cyclo[C(CH₂CH₂)CHCHCHCH]_ads → cyclo[C(CHCH₂)CHCHCHCH]_ads + H_ads at the ruthenium (10-11) surface by harmonic transition-state theory on rev-vdW-DF2 (remark: this method missed its lab check on barriers) => log10 k_fwd (s⁻¹) at 200 °C 11.3, log10 k_fwd (s⁻¹) at 300 °C 11.6, log10 k_fwd (s⁻¹) at 400 °C 11.9, log10 k_b (s⁻¹ per site, unit coverages) at 300 °C 3.9
SiOC(CH₃)(CHC(CH₃)(O))* → acac* + Si* on the Rh(211) surface, acac: acetylacetonate by harmonic transition-state theory on optB88-vdW//rev-vdW-DF2 (remark: the same calculation in rev-vdW-DF2 missed its lab check on barriers) => log10 k_fwd (s⁻¹) at 200 °C 3.9, log10 k_fwd (s⁻¹) at 300 °C 5.6, log10 k_fwd (s⁻¹) at 400 °C 6.8, log10 k_b (s⁻¹ per site, unit coverages) at 300 °C 6.9
CHCCH* dissociation to CHCC* and H* on Mo/Si-terminated t-MoSi₂(110) by harmonic transition-state theory on RPBE//rev-vdW-DF2 (remark: a much lower path may exist) => log10 k_fwd (s⁻¹) at 200 °C -2.2, log10 k_fwd (s⁻¹) at 300 °C 0.7, log10 k_fwd (s⁻¹) at 400 °C 2.8, log10 k_b (s⁻¹ per site, unit coverages) at 300 °C 6.7
dissociation step MoO((CH₃)₃CN)(ad) → MoO(ad) + (CH₃)₃CN(ad) on the Mo(321) slab by harmonic transition-state theory on r2SCAN+rVV10//rev-vdW-DF2 (remark: the same calculation in rev-vdW-DF2 missed its lab check on barriers) => log10 k_fwd (s⁻¹) at 200 °C 4.1, log10 k_fwd (s⁻¹) at 300 °C 5.7, log10 k_fwd (s⁻¹) at 400 °C 6.8, log10 k_b (s⁻¹ per site, unit coverages) at 300 °C 5.7
reaction Al(CH3)2* + CuCl* → Al(CH3)2Cl* + Cu* on Cu(111) by harmonic transition-state theory on r2SCAN+rVV10//rev-vdW-DF2 (remark: the same calculation in rev-vdW-DF2 missed its lab check on barriers; the path may rise further; a lower minimum lies just before the saddle; only an estimate, as no saddle converged) => log10 of the forward rate constant in s⁻¹ at 200 °C, per site at unit coverages 12.6, log10 of the forward rate constant in s⁻¹ at 300 °C, per site at unit coverages 12.5, log10 of the forward rate constant in s⁻¹ at 400 °C, per site at unit coverages 12.5
bond-breaking step that turns adsorbed SiH₃CH₂CHCH₂ into adsorbed SiH₂CH₂CHCH₂ plus hydrogen adatom on Ni/Si-terminated NiSi(111) by harmonic transition-state theory on RPBE//rev-vdW-DF2 => log10 k_fwd (s⁻¹) at 200 °C 7.5, log10 k_fwd (s⁻¹) at 300 °C 8.2, log10 k_fwd (s⁻¹) at 400 °C 8.7, log10 k_b (s⁻¹ per site, unit coverages) at 300 °C 2.0, log10 γ at 300 °C, γ = reaction probability per gas-surface collision -4.3
dissociation of adsorbed CH₃C(CH₂)OH into adsorbed CH₃C(CH)OH and H on Ir(211) by harmonic transition-state theory on r2SCAN+rVV10//rev-vdW-DF2 (remark: the same calculation in rev-vdW-DF2 missed its lab check on barriers) => log10 k_fwd (s⁻¹) at 200 °C 11.4, log10 k_fwd (s⁻¹) at 300 °C 11.8, log10 k_fwd (s⁻¹) at 400 °C 12.0, log10 k_b (s⁻¹ per site, unit coverages) at 300 °C 6.6, log10 γ at 300 °C, γ = reaction probability per gas-surface collision 0.0
the reaction SiCl* + H* → HCl* + Si* on Si-terminated tetragonal WSi2(112) by harmonic transition-state theory on r2SCAN+rVV10//rev-vdW-DF2 (remark: the same calculation in rev-vdW-DF2 missed its lab check on barriers) => log10 of the forward rate constant in s⁻¹ at 200 °C, per site at unit coverages -5.5, log10 of the forward rate constant in s⁻¹ at 300 °C, per site at unit coverages -2.1, log10 of the forward rate constant in s⁻¹ at 400 °C, per site at unit coverages 0.2, log10 k_b (s⁻¹ per site, unit coverages) at 300 °C 9.3
decomposition of adsorbed Ta(NH₃)Br₃ to adsorbed Ta(NH₃)Br₂ and adsorbed Br on the nitrogen-terminated (10-11) face of ε-TaN by harmonic transition-state theory on r2SCAN+rVV10//rev-vdW-DF2 (remark: the same calculation in rev-vdW-DF2 missed its lab check on barriers) => log10 k_fwd (s⁻¹) at 200 °C 11.0, log10 k_fwd (s⁻¹) at 300 °C 11.4, log10 k_fwd (s⁻¹) at 400 °C 11.6, log10 k_b (s⁻¹ per site, unit coverages) at 300 °C 6.4